DFT results

* monoclinic hafnia in P2_1/c, Sn_Hf–Sn_Hf center, charge -1, spin 1/2, about C1 symmetry, nucleus: O with 2 Sn at 2.05 to 2.43 Å and 2 Hf at 2.16 to 2.22 Å, 2.43 Å from the atom with the most spin: HSE06 hybrid DFT (remark: this charge is never the stable one) oxygen-17 hyperfine interaction tensor eigenvalue closest to zero -73.6 MHz, ¹⁷O principal hyperfine coupling constant (middle by magnitude) -74.4 MHz, largest-magnitude principal value of the ¹⁷O hyperfine tensor -89.8 MHz, core spin-polarisation contribution to A_iso(¹⁷O) 2.62 MHz